TiV7O16 in #1; GGA-PBEsol; volume per atom: 10.0 Å3/atom
MgCoCrS4 in #74, point defect V(Co) (q = 0), 28-atom cell; PBEsol+SOC; net spin magnetic moment per cell: 9 μ_B; largest local magnetic moment (spin contribution): 2.411 μ_B; maximum absolute local orbital moment: 0.021 μ_B
MgLaAu2Zn2 in #164, (10-10) slab, 3.9 Å film; GGA-PBEsol; theoretical band gap: 0.00 eV
SrNiCuSi in #187, (11-20) slab, 10.1 Å film; HISS (remark: doubtful: it includes the strain energy of another functional's geometry); specific surface energy: 1.16 J m-2
LuNiIn in #189; r²SCAN; volume per atom: 19.1 Å3/atom
LaPtAlSi2 in #107, (100) slab, 6.5 Å film; BEEF-vdW (remark: doubtful: it includes the strain energy of another functional's geometry); specific surface energy: 1.10 J m-2
TiTaAlN in #187, (11-20) slab, 6.0 Å film; HSE12s+SOC (remark: doubtful: it includes the strain energy of another functional's geometry); specific surface energy: 2.38 J m-2
TiMo3S6Se2 in #6; r2SCAN+D3(BJ); DOS within ~0.4 eV of E_F: 0.291 states/eV per atom
Al4PAsSb2 in #8, (010) slab, 8.3 Å film; HSEsol; ionization potential (IP): 5.63 eV
alpha-Ti in P63/mmc, (10-11) surface, 19.8 Å film; GGA-PBEsol; specific surface energy: 2.12 J m-2; vs lab value: Ti (P63/mmc): mean surface energy 1.7 J/m²
MgWRh2 in #123, point defect Ta(W), 1 in 8; GGA-PBEsol; ΔE_sub: -0.85 eV
WMo4S4Se6, point defect Te(Se) (site 1 of 6) in a sheet, 1 in 12; MS1 (remark: doubtful: it includes the strain energy of another functional's geometry); ΔE_sub: 0.63 eV
Sr3TiO5 in #140, point defect Rb(Sr) (10-fold site), 1 in 12; WC; net spin magnetic moment per cell: 1 μ_B; largest local magnetic moment (spin contribution): 0.265 μ_B
Sc8Si3Te4Se in #166; r2SCAN+SOC; DOS within ~0.4 eV of E_F: 0.332 states/eV per atom
TaV2 in #194; DFT-LDA; DOS within ~0.4 eV of E_F: 1.015 states/eV per atom
La2Ni2GeSi in P-6m2, (11-20) surface, 8.1 Å film; HSE (remark: doubtful: it includes the strain energy of another functional's geometry); specific surface energy: 1.37 J m-2